formula & space group & system & method & result & measured \\
\hline
Rh$_2$NiGe$_3$ & P$\bar{3}$m1, no. 164 & - & r2SCAN & calculated density 9.724 g/cm3; mean nearest-neighbor separation 2.574 Å; cell length a 4.225 Å; c-axis lattice parameter 5.329 Å; mean first-shell distance at the Ge site 2.741 Å & - \\
Zr$_5$N$_4$ & I4/m, no. 87 & - & r2SCAN & calculated density 7.017 g/cm3; mean nearest-neighbor separation 2.223 Å; cell length a 7.248 Å; c-axis lattice parameter 4.614 Å; mean first-shell distance at the Zr site 2.285 Å & - \\
YB$_2$C & Pmma, no. 51 & - & PBEsol & calculated density 4.664 g/cm3; mean nearest-neighbor separation 1.731 Å; cell length a 6.067 Å; unit cell dimension b 3.492 Å; c-axis lattice parameter 4.119 Å; ⟨d⟩ from the Y site to its 16 NNs 2.740 Å & - \\
Pt$_6$Sr$_2$Si & C2/m, no. 12 & - & PBEsol & calculated density 13.94 g/cm3; mean nearest-neighbor separation 2.577 Å; cell length a 9.738 Å; unit cell dimension b 5.640 Å; c-axis lattice parameter 6.156 Å; conventional unit cell angle β 104.6 deg & - \\
NiRhCu6 & P4/mmm & - & r2SCAN & calculated density 9.637 g/cm3; mean nearest-neighbor separation 2.519 Å; cell length a 5.143 Å; c-axis lattice parameter 3.537 Å; ⟨d⟩ from the Rh site to its 12 NNs 2.571 Å & - \\
AuTi$_4$AsP$_2$ & P$\bar{6}$m2, no. 187 & - & r2SCAN & calculated density 6.548 g/cm3; mean nearest-neighbor separation 2.493 Å; cell length a 3.496 Å; c-axis lattice parameter 12.59 Å; ⟨d⟩ from the P site to its 6 NNs 2.431 Å & - \\
La3Tl4Sn2 & C2/m & - & r2SCAN & calculated density 8.836 g/cm3; mean nearest-neighbor separation 3.068 Å; cell length a 12.46 Å; unit cell dimension b 4.789 Å; c-axis lattice parameter 9.492 Å; conventional unit cell angle β 102.4 deg & - \\
Al$_4$Ni$_2$PtNb & R3m, no. 160 & - & r2SCAN & calculated density 7.708 g/cm3; mean nearest-neighbor separation 2.498 Å; cell length a 4.128 Å; c-axis lattice parameter 22.48 Å; ⟨d⟩ from the Nb site to its 14 NNs 2.912 Å & - \\
CoKO$_2$ & R$\bar{3}$m, no. 166 & - & PBEsol & calculated density 4.970 g/cm3; mean nearest-neighbor separation 2.103 Å; cell length a 2.967 Å; c-axis lattice parameter 17.09 Å; ⟨d⟩ from the K site to its 6 NNs 2.580 Å & CoKO2 (tetragonal, P4/nmm): density 3.65 g/cm³ (powder, directly measured, not X-ray density) \\
InAg$_2$Ca$_3$ & P4/mmm, no. 123 & - & r2SCAN & calculated density 4.783 g/cm3; mean nearest-neighbor separation 3.214 Å; cell length a 3.665 Å; c-axis lattice parameter 11.65 Å; ⟨d⟩ from the In site to its 8 NNs 3.331 Å & - \\
NbPt2Se3Te3 & Cm & - & rev-vdW-DF2 & calculated density 8.260 g/cm3; mean nearest-neighbor separation 2.601 Å; cell length a 19.16 Å; unit cell dimension b 3.767 Å; c-axis lattice parameter 6.142 Å; conventional unit cell angle β 90.22 deg & - \\
VRu2MoN4 & P3m1 & - & r2SCAN & calculated density 8.602 g/cm3; mean nearest-neighbor separation 2.040 Å; cell length a 2.806 Å; c-axis lattice parameter 11.47 Å; ⟨d⟩ from the V site to its 6 NNs 2.043 Å & - \\
MgAu$_4$Ca$_5$ & P4/mmm, no. 123 & - & r2SCAN & calculated density 6.718 g/cm3; mean nearest-neighbor separation 3.145 Å; cell length a 3.649 Å; ⟨d⟩ from the Mg site to its 14 NNs 3.601 Å & - \\
Cd$_6$Si$_2$NF & Fm$\bar{3}$m, no. 225 & - & r2SCAN & calculated density 6.540 g/cm3; mean nearest-neighbor separation 2.465 Å; cell length a 9.188 Å; ⟨d⟩ from the Cd site to its 2 NNs 2.297 Å & - \\
TaSn$_2$Te$_6$ & C2/m, no. 12 & - & r²SCAN+rVV10 & calculated density 6.963 g/cm3; mean nearest-neighbor separation 2.848 Å; cell length a 14.99 Å; unit cell dimension b 3.929 Å; c-axis lattice parameter 9.796 Å; conventional unit cell angle β 101.8 deg & - \\
MoNbTi$_2$C$_3$ & Cm, no. 8 & - & PBEsol & calculated density 6.661 g/cm3; mean nearest-neighbor separation 2.096 Å; cell length a 10.02 Å; unit cell dimension b 3.061 Å; c-axis lattice parameter 5.296 Å; conventional unit cell angle β 100.4 deg & - \\
BaV5O8 & P4/m & - & r2SCAN & calculated density 5.776 g/cm3; mean nearest-neighbor separation 1.964 Å; cell length a 6.243 Å; c-axis lattice parameter 3.836 Å; mean first-shell distance at the V site 1.952 Å & - \\
Sb$_6$WO$_{12}$ & R$\bar{3}$, no. 148 & - & HSE06 & calculated density 5.678 g/cm3; mean nearest-neighbor separation 1.958 Å; cell length a 11.00 Å; c-axis lattice parameter 9.269 Å; ⟨d⟩ from the Sb site to its 7 NNs 2.678 Å & - \\
zirconium tritelluride (ZrTe$_3$) & P4/mmm, no. 123 & - & r2SCAN & calculated density 6.799 g/cm3; mean nearest-neighbor separation 3.051 Å; cell length a 4.315 Å; c-axis lattice parameter 6.217 Å; ⟨d⟩ from the Zr site to its 6 NNs 3.070 Å & ZrTe3 (P21/m): density 6970 kg/m³ \\
Mo$_5$Ti$_3$ & Pbam, no. 55 & - & r2SCAN & calculated density 8.150 g/cm3; mean nearest-neighbor separation 2.667 Å; cell length a 5.346 Å; unit cell dimension b 10.50 Å; c-axis lattice parameter 4.523 Å; minimum Mo–neighbor distance d$_{min}$ 2.650 Å & - \\
CdK$_2$GeTe$_4$ & I$\bar{4}$2m, no. 121 & - & HSE06 & calculated density 4.666 g/cm3; mean nearest-neighbor separation 2.895 Å; cell length a 8.690 Å; c-axis lattice parameter 7.292 Å; ⟨d⟩ from the K site to its 10 NNs 3.707 Å & - \\
InPt$_4$Ce & F$\bar{4}$3m, no. 216 & biaxial ε$_∥$ = -1%, (001) plane & r2SCAN & calculated density 15.66 g/cm3; mean nearest-neighbor separation 2.814 Å; d$_{min}$(Ce–first shell) 3.137 Å; maximum first-shell Ce–neighbour separation r$_{max}$ 3.291 Å; relative change in the (001) interplanar spacing 1.183 % & - \\
V3NiN & Pm-3m & - & PBEsol & calculated density 6.670 g/cm3; mean nearest-neighbor separation 2.073 Å; cell length a 3.829 Å; ⟨d⟩ from the Ni site to its 12 NNs 2.708 Å & - \\
Ga4AlAsBi4 & Imm2 & - & r2SCAN & calculated density 6.721 g/cm3; mean nearest-neighbor separation 2.677 Å; cell length a 4.398 Å; unit cell dimension b 4.399 Å; c-axis lattice parameter 31.08 Å; ⟨d⟩ from the Bi site to its 4 NNs 2.728 Å & - \\
AgBaSbO$_4$ & P$\bar{4}$2c, no. 112 & - & r2SCAN & calculated density 4.443 g/cm3; mean nearest-neighbor separation 2.058 Å; cell length a 5.791 Å; c-axis lattice parameter 9.607 Å; ⟨d⟩ from the Sb site to its 4 NNs 1.889 Å & - \\
Cu$_4$Se & P$\bar{4}$2$_1$c, no. 114 & - & PBEsol & calculated density 7.921 g/cm3; mean nearest-neighbor separation 2.371 Å; cell length a 4.637 Å; c-axis lattice parameter 6.496 Å; ⟨d⟩ from the Cu site to its 12 NNs 2.759 Å & - \\
SnLa$_2$Cl$_2$ & R$\bar{3}$m, no. 166 & - & HSE06+D3 & calculated density 4.668 g/cm3; mean nearest-neighbor separation 3.017 Å; cell length a 4.483 Å; c-axis lattice parameter 28.66 Å; ⟨d⟩ from the Cl site to its 3 NNs 2.976 Å & - \\
Ga$_2$Ir$_2$ZrHfMg$_2$ & P$\bar{4}$m2, no. 115 & - & r2SCAN & calculated density 10.30 g/cm3; mean nearest-neighbor separation 2.793 Å; cell length a 4.498 Å; c-axis lattice parameter 6.709 Å; ⟨d⟩ from the Ir site to its 14 NNs 2.991 Å & - \\
Cs2NaScCl6 & P4/mmm & P4/mmm order with 33% unlike pairs & HSE06 & calculated density 2.971 g/cm3; mean nearest-neighbor separation 2.722 Å & - \\
TiSn$_2$Te$_6$ & C2/m, no. 12 & - & rev-vdW-DF2 & calculated density 6.402 g/cm3; mean nearest-neighbor separation 2.870 Å; cell length a 14.56 Å; unit cell dimension b 3.995 Å; c-axis lattice parameter 9.439 Å; conventional unit cell angle β 96.81 deg & - \\
AlCu & Pm$\bar{3}$m, no. 221 & - & r2SCAN & calculated density 5.824 g/cm3; mean nearest-neighbor separation 2.559 Å; cell length a 2.955 Å; ⟨d⟩ from the Cu site to its 8 NNs 2.559 Å & AlCu (body-centered orthorhombic): density 5.13 g/cm³ \\
lead(II) metavanadate (PbV$_2$O$_6$) & P$\bar{3}$1m, no. 162 & - & r2SCAN & calculated density 5.895 g/cm3; mean nearest-neighbor separation 1.940 Å; cell length a 4.985 Å; c-axis lattice parameter 5.302 Å; ⟨d⟩ from the Pb site to its 6 NNs 2.519 Å & PbV2O6 (Pnma): density 5.88 g/cm³ \\